Simulation summary

tetragonal AgGa$_8$Al$_2$ [P4/mmm]
functional: r²SCAN
electrons per atom (filled shells, Ag 4d): 9.7
band centre from the Fermi level (filled shells, Ag 4d): -5.42 eV
electrons per atom (filled shells, Ga 4s): 1.2
band centre from the Fermi level (filled shells, Ga 4s): -5.60 eV
electrons per atom (filled shells, Ga 4p): 1.9
band centre from the Fermi level (filled shells, Ga 4p): -4.33 eV

rhombohedral La$_2$ZnTiO$_6$ (lanthanum zinc titanate) [R$\bar{3}$]
functional: r²SCAN
electrons per atom (filled shells, Ti 3d): 1.9
band centre from the valence band top (filled shells, Ti 3d): -3.22 eV
electrons per atom (filled shells, O 2p): 4.9
band centre from the valence band top (filled shells, O 2p): -2.27 eV